Computed values

amorphous indium gallium zinc oxide with an atomic ratio of In:Ga:Zn = 5:1:3, In atom (bonded to 5 O; 3.93 Å from the defect) at an O vacancy holding two H (charge 0; as two H on metals; the missing O was bonded to 3 In and 1 Zn; nearest metals In at 1.9 Å, In at 2.5 Å, In at 2.5 Å, Zn at 2.6 Å and In at 3.6 Å) | HSE06 on r2SCAN geometries (remark: such values missed their lab check, which had only other elements; a learned potential made the glass) | C_Q (e²qQ/h) of ¹¹⁵In 170 MHz
free-standing monolayer 1H-MoS2 with two S vacancies, one in each face and as close as they can be, in a periodic sheet of 79 atoms | HSE06-D3(BJ) on r2SCAN+rVV10 geometries | calculated gap between the filled and empty levels at Γ 1.69 eV